Simulation summary

- a-HfO2, one Kr atom: transition-state theory on PBE0-D3(BJ) on r2SCAN+rVV10 geometries (remark: not checked against measurements; a learned potential made the glass; uncertain by an order of magnitude or more; a real film may be far more permeable; in some cells the gas only turns or shifts at the saddle, or the barrier is only a lower bound for its path, or a lower path may be missing, or one of the path's saddles is unconfirmed, so the barrier may be too low) decadic logarithm of the gas permeability coefficient in mol/(m s Pa), low-concentration limit, 25 °C, median of 5 model cells -121.6, decadic logarithm of the gas permeability coefficient in mol/(m s Pa), low-concentration limit, 200 °C, median of 5 model cells -82.0, decadic logarithm of the gas permeability coefficient in mol/(m s Pa), low-concentration limit, 400 °C, median of 5 model cells -61.9
- (101) surface of α-cristobalite SiO2 with an areal chlorine density of 4.9 nm⁻², reaction Mo(CO)6 → Mo(CO)5* + CO, A = 1.63 nm² per cell: rev-vdW-DF2//r2SCAN+rVV10 (remark: r2SCAN+rVV10 missed its lab check on barriers) Ea from the adsorbed state 1.50 eV, transition-state energy relative to the separated reactants 1.14 eV
- clean TiN(100), reaction Ru(tmm)(CO)3 → Ru(tmm)(CO)2* + CO* (Ru(tmm)(CO)3 = tricarbonyl(trimethylenemethane)ruthenium) at a full inhibitor layer of trichloro(propyl)silane (bound by Si(nPr)Cl3 → SiC3H7Cl2* + Cl*; 1.7 per nm²), less one molecule per cell,, surface cell area 1.78 nm², p = 10 Pa: transition-state theory on r2SCAN+rVV10 (remark: not checked against measurements; from a constrained structure, not a true saddle; its electronic state is in doubt; with estimated vibrations) Arrhenius activation energy for reaction from the adsorbed state (250 °C) 1.01 eV, log10 of the prefactor of the reaction from the adsorbed state in s⁻¹ at 250 °C 13.1, log10 of the forward rate constant from the adsorbed state (s⁻¹) at 250 °C 3.4, log10 of the rate constant of the reverse reaction in s⁻¹ at 250 °C 6.1, log10 of forward reaction events per site per second at 250 °C, disregarding the reverse reaction 0.6
- CH2NH(ads) → CHNH(ads) + H(ads) on the Mo(111) surface: rev-vdW-DF2 (remark: not checked against measurements) reaction energy E_rxn, non-interacting separate adsorbates -0.07 eV
- substitutional hydrogen at the O site in the 180° polarization domain wall lying on (010) in Pca2_1 Hf0.5Zr0.5O2, wall: locally Pbca with tetragonal pattern reversed and polar layers in register, cation order: alternating planes along c, charge: +1, defect position: (0.25, 0.25, 0.25) in nonpolar parent cell, site: O (CN 4), wall area per defect: 53 Å², wall motion: O crosses cation plane: LDA on r2SCAN+rVV10 geometries (remark: not checked against measurements; uncorrected for its images' field, which can attract the wall) energy barrier for the DW to step through the point defect, easy direction of motion 0.912 eV, energy barrier for the domain wall to step through the defect in the harder direction 0.915 eV, overall barrier to wall passage through the defect, lower-barrier direction 0.928 eV, highest overall energy barrier for domain-wall motion past the defect in the harder direction 0.933 eV
- PF2 on Co(0001): optB88-vdW//rev-vdW-DF2 (remark: the same calculation in rev-vdW-DF2 missed its lab check) formation energy referenced to gas-phase HF, PH3 and H2 -2.37 eV
- first transition state in the aqueous cleavage of the Si-O bond of C8H24O4Si4 (SMILES C[Si]1(C)O[Si](C)(C)O[Si:1](C)(C)[O:2][Si](C)(C)O1, between its mapped atoms) by OH⁻, 3 further explicit waters, etchant at 1 mol/L, associative path; at this point: Si-O forms: B3LYP-D4/C-PCM d(Si–O) for the bond to the leaving group 1.721 angstrom, modulus of the imaginary frequency ωi 137 cm-1, forming Si–O bond distance 2.354 angstrom, bond angle between the attacking and departing groups 178 °
- amorphous InGaZnO4 with a low mass density of 5.53 g cm⁻³, In atom (neighbours O at 2.09, 2.12, 2.12, 2.21 and 2.51 Å; nearest metal Ga at 3.13 Å; 2.74 Å from the defect) at interstitial H (charge +1; as a hydroxyl; nearest metals Zn at 2.5 Å, In at 2.6 Å, In at 2.6 Å, In at 2.7 Å and Ga at 2.9 Å): r²SCAN (remark: such values missed their lab check, which had only other elements; a learned potential made the glass; the sign means little, as η is near 1) ¹¹⁵In NQCC (C_Q) -244 MHz, asymmetry parameter η of the electric field gradient tensor 0.94
- bcc-W Σ17(530) STGB ([001] tilt axis): r²SCAN r_max of interstitial sites (site centre to nearest nucleus) 2.07 angstrom
- dinickel silicide [Pnma, #62], point defect Cu(Si): GGA-PBEsol (remark: not checked against measurements) relative formation energy of Cu (most stable site = 0) under extreme Ni-rich conditions, at which a native defect forms at no energy cost 0.00 eV, relative formation energy of Cu (most stable site = 0) under extreme Si-rich conditions, at which a native defect forms at no energy cost 2.28 eV, defect formation energy relative to the lowest-energy Cu site, with chemical potentials halfway between their extremes 0.65 eV
- Si(100)-(2×1) with one H on each dimer atom and adsorbed CH3, molecularly adsorbed at 0.85 per nm²: HSE06-D3//r2SCAN+rVV10 (remark: not checked against measurements; at best metastable, as a reacted form is lower in r2SCAN+rVV10; a bond of the surface opens) Ead (negative values indicate attraction to the surface) -1.16 eV
- gas-phase ion-pair formation e⁻ + LaMe → La⁺ + CH3⁻ + e⁻: CCSD(T)//ωB97X-D3(BJ) (remark: not checked against measurements; an atom's spin-orbit lowering may be too small) Eth (thermochemical, 0 K) 8.27 eV
- monoclinic zirconia [P21/c, #14], point defect As(O), charge state +1, at the O site coordinated by 3 Zr at 2.05–2.16 Å: r²SCAN (remark: such values missed their lab check, which had only other elements) Zr 3d binding energy shift from the defect-free crystal in the initial-state approximation, for one atom 2.4 Å from the defect centre (lower value of 2 site types at this distance) -0.24 eV, initial-state chemical shift of the zirconium 3d binding energy, referenced to the perfect lattice, for the atom with the higher value of 2 distinct kinds lying 2.4 Å from the centre of the defect -0.09 eV, Zr 3d EB(defective) − EB(pristine) in the initial-state picture for an atom 2.5 Å from the defect centre 0.39 eV, Zr 3d EB(defective) − EB(pristine) in the initial-state picture for an atom 3.2 Å from the defect centre 0.02 eV, Zr 3d EB(defective) − EB(pristine) in the initial-state picture for an atom 4.4 Å from the defect centre 0.34 eV
- GSFE-curve midpoint (u/b = 0.5, b = 1/6[11-2]) on (111) in random fcc Ag0.75Cu0.25, before any segregation: PBEsol on r2SCAN geometries (remark: not checked against measurements) generalized stacking fault energy 109 mJ/m²
- SiCl3CH2CHCH2 on Si-terminated CoSi2(111): rev-vdW-DF2 vibrational zero-point energy change accompanying adsorption 0.02 eV, adsorbate net charge from Bader charge analysis -1.12 e, work function change upon adsorption at one adsorbate per 1.12 nm² -0.13 eV, maximum harmonic vibrational wavenumber of the adsorbate 2952 cm-1
- boron nitride [F-43m, #216], Bi_N at the (111) intrinsic stacking fault, charge state 0: PBEsol on r2SCAN geometries (remark: not checked against measurements) ΔE_seg (site adjacent to the fault plane, nearest position, negative = segregation favored) -0.524 eV
- Au substituting for Cu in amorphous Cu50Ta50, average over sites: r²SCAN (remark: a learned potential made the glass) atoms-in-molecules (AIM) charge on Au -1.24 e, atoms-in-molecules (AIM) volume of Au 19.3 Å^3, magnetic moment of the gold atom, m(Au) 0.0 Bohr magnetons, NN distance around Au 2.54 angstrom
- hydrogen at the coincidence-lattice interface of rhodium (111) with the tantalum-terminated (0001) face of WC-type TaN, one impurity atom per 1.00 nm², near-coincidence match of 16:13 surface cells, in-plane rotation 13.9°, misfit accommodated by straining TaN 1.5% and 1.5%: RPBE (remark: not checked against measurements; an idealized interface, with no sites tried inside the TaN) ΔE_seg for the lowest-energy segregation site, bulk Rh interstitial reference (negative = attractive) -0.41 eV
- Ru–Ru pair (neutral atoms, isolated), energies in the center-of-mass system, classical scattering by the repulsive branch of the lowest state identified: scalar-relativistic ωB97M-V (remark: not checked against measurements) diffusion cross-section Q⁽¹⁾ at E = 100 eV 4.41 Å², diffusion cross-section Q⁽¹⁾ at E = 300 eV 2.99 Å², diffusion cross-section Q⁽¹⁾ at E = 1000 eV 1.78 Å², diffusion cross-section Q⁽¹⁾ at E = 3000 eV 0.968 Å²
- gas-phase reaction Ru(C2H5)Cp(CO)2 + Si(NH2)4 → Ru(NHSi(NH2)3)Cp(CO)2 + C2H6, second reactant: a molecular model of an amino group; surface modeled: silicon nitride: r2SCAN-D4//ωB97X-D3(BJ) (remark: not checked against measurements; another of the model's groups binds in the highest saddle, which may lie too low) activation enthalpy at 298 K relative to the separated reactants on the singlet surface 143.7 kJ mol⁻¹
- aqueous conversion of [Ga(S2O3)(H2O)5]⁺ (octahedral, singlet, ligand bound by 1 S) to [Ga(S2O3)(H2O)4]⁺ (octahedral, singlet, ligand bound by 1 S and 1 sulfuryl O), balanced by liquid water; ligand, in any protonation state: thiosulfate: r2SCAN-D4/SMD//B3LYP-D4 with no outer waters (remark: not checked against measurements) change in standard Gibbs free energy at 25 °C 12.0 kJ mol⁻¹
- the gas-phase reaction GaMe2(SiMe3) → GaMe2 + SiMe3: PBE0-D3(BJ) (remark: not checked against measurements) DH_298 (bond dissociation enthalpy) 274.0 kJ mol⁻¹, ΔS of reaction at T = 298 K and p = 1 bar 150 J/(mol K)
- Ge–Si hydrolysis (cluster: Ge(OH)2F-SiH3, model for: SiGe, reagent and solvent: water), neat H₂O, associative path, 3 added explicit H₂O: LC-ωPBE-D3(BJ)/SMD//B3LYP-D4 (remark: this method missed its lab check) Gibbs free energy of the reactant complex relative to the separated reactants at 25 °C 16.0 kJ mol⁻¹, Gibbs activation energy ΔG‡ of TS1 measured from the separate reactants (2 H transfers with formation of the Ge-O bond, 25 °C) 53.9 kJ mol⁻¹, Gibbs free energy of the first intermediate (adduct) relative to the separated reactants at 25 °C 54.9 kJ mol⁻¹, Gibbs free energy of the second intermediate (bond cleaved, new group on the central atom) relative to the separated reactants at 25 °C 188.2 kJ mol⁻¹, ΔG(separated reactants → TS3) at 25 °C with 2 H transfers in TS3 194.3 kJ mol⁻¹, G_rel of the product complex (25 °C, reference: infinitely separated reactants) 11.2 kJ mol⁻¹
- the reaction BNB* → BN* + B* on Ru(0001): RPBE//rev-vdW-DF2 (remark: not checked against measurements) reaction energy E_rxn, non-interacting separate adsorbates 0.67 eV
- reaction Ru(EtCp)2(g) + Al(C2H5)3(g) → RuAl(s) + 2 cyclo[C(CHCH3)CHCHCHCH](g) + 3/2 C2H4(g) + 3/2 C2H6(g) + H2(g): r2SCAN+rVV10//rev-vdW-DF2 (remark: this method missed its lab check, putting depositions too far uphill) ZPE-uncorrected reaction energy (electronic energies only) 1.68 eV, Gibbs reaction energy at 200 °C, all gases at 1 bar each -1.45 eV, Gibbs reaction energy at 300 °C, all gases at 1 bar each -2.03 eV, Gibbs reaction energy at 400 °C, all gases at 1 bar each -2.59 eV
- amorphous ternary oxide containing indium and zinc in a mole ratio of 1 to 5, O atom (bonded to 3 In and 1 Zn; 2.98 Å from the defect) at an O vacancy holding one H (charge +1; as H on metal; the missing O was bonded to 1 In and 3 Zn; nearest metals Zn at 1.9 Å, Zn at 2.0 Å, In at 2.4 Å, Zn at 2.8 Å and Zn at 3.1 Å): r²SCAN (remark: not checked against measurements; a learned potential made the glass; without the cell's charged background, about 0.2 eV higher per unit of positive charge; with the core hole its sign may differ) initial-state O 1s binding energy relative to the average for oxygen in the defect-free film 0.07 eV, initial-state O 1s core-level binding energy shift relative to the same atom in the defect-free structure 0.08 eV
- 3C-silicon carbide, point defect Mo(C): r²SCAN Bader charge on Mo for defect charge state q = +2 -0.42 e, Bader charge on Mo for defect charge state q = +1 -0.57 e, Bader charge on Mo for defect charge state q = 0 -0.68 e
- elementary step CH2C(O)CHC(O)CHO* + O* → CH2C(O)CHC(O)CO* + OH* on Cu(111): r2SCAN+rVV10//rev-vdW-DF2 (remark: the same calculation in rev-vdW-DF2 missed its lab check) ETS − EIS, with the reactants adsorbed separately as the initial state 1.24 eV
- an extra Cu atom in amorphous La2Hf2O7, charge 0, mean over cells' lowest sites: PBEsol on r2SCAN geometries (remark: not checked against measurements; a learned potential made the glass; charge or spin leaves the guest in some cells) solution energy with respect to elemental bulk Cu 2.38 eV, solution energy relative to a free Cu atom -1.70 eV
- ZB indium arsenide, point defect N(As), neutral, defect concentration 1 × 10²⁰ cm⁻³: HSE06 (partly with r2SCAN force constants) + T-matrix and Boltzmann transport (remark: the same calculation in r2SCAN missed its lab check) lattice thermal conductivity reduction at 300 K 23 %, Δ(1/κ) at 300 K 11 m K/kW
- CaMgPd [Pnma, #62], r²SCAN geometry, b < a < c setting: PBEsol + Boltzmann transport with a constant mean free path (remark: the same calculation in r2SCAN missed its lab check) nH(295 K) from the magnitude of the mean Hall coefficient 5.71 ×10²² cm⁻³, Hall mobility at 295 K divided by the mean free path in nm 0.662 cm²/Vs
- C [Fd-3m], Sb on C's site, in its lowest form at each charge: DD-r2SCAN relaxation volume in charge state 0 17.7 Å^3, strain derivative of the formation energy in charge state 0 under tensile biaxial strain in the (001) plane -923 meV/%, rate of change of the formation energy with uniaxial-stress tensile strain along [110], q = 0, lowest value over orientations -520 meV/%, dE_f/dε for uniaxial stress ∥ [110] (ε > 0 in tension, q = 0, max. over orientations) -394 meV/%